First-principles data

| Crystal | Symmetry | Functional | Remark | E_f [eV/atom] |
|---|---|---|---|---|
| Ta3Mn7FeAl | P3m1, no. 156 | SOGGA | - | -0.29 |
| Na3VTe4 | I-43m, no. 217 | vdW-DF3-opt2 | - | -0.56 |
| Mn3Sn | Pm-3n, no. 223 | WC | not the ground state; doubtful: it includes the strain energy of another functional's geometry | 0.34 |
| Sr2TaO4 | I4/mmm | DFT (LDA) | - | -3.36 |
| CrSn | P212121, no. 19 | MACE-MPA-0 (machine-learned potential) | doubtful | 0.34 |
| Na2LaScTe4 | P2/m | PET-OMat-S (machine-learned potential) | - | -1.28 |
| Bi6WO12 | R-3, no. 148 | DFT-HSE06 | - | -1.40 |
| LaCuO3 | Ama2, no. 40 | optB88-vdW | - | -2.27 |
| YbNiIn2 | Cmcm, no. 63 | MACE-MPA-0 (machine-learned potential) | - | -0.44 |
| PdCo3Au3In5 | P3m1, no. 156 | DFT-r2SCAN | - | -0.01 |
| TiZrCr | Imma | OFR2 | doubtful: it includes the strain energy of another functional's geometry | 0.10 |
| CsBiH | C2/m, no. 12 | DFT-PBEsol | - | -0.18 |
| W4Se5Te3 | P3m1, no. 156 | rev-vdW-DF2 | - | -0.34 |
| CdBiSeS | R3m, no. 160 | DFT-r2SCAN | - | -0.34 |
| NaTlO | Pmmn, no. 59 | vdW-DF-C09 | doubtful: it includes the strain energy of another functional's geometry | -1.08 |
| niobium diselenide | P63/mmc, no. 194 | HSE06+D3(BJ) | doubtful: it includes the strain energy of another functional's geometry | -0.94 |
| SnBi2HfO6 | R3 | WC | doubtful: it includes the strain energy of another functional's geometry | -1.84 |
| MnFe2Pt2Pd5 | P4/mmm, no. 123 | DFT-r2SCAN | - | -0.20 |
| Ag9Li | Pmmm | DFT-r2SCAN | - | -0.03 |
| MnCoF6 | R-3 | DFT-r2SCAN | not the ground state | -2.55 |
| Sn7Ge5C2 | Cm, no. 8 | PET-MAD-S 1.6 (machine-learned potential) | - | 0.40 |
| Fe6SnSi | R-3m, no. 166 | WC | - | -0.13 |
| V2Pt3 | Immm | SCAN+rVV10 | doubtful: it includes the strain energy of another functional's geometry | -0.74 |
| NbVB6 | Cm, no. 8 | MACE-MPA-0 (machine-learned potential) | - | -0.37 |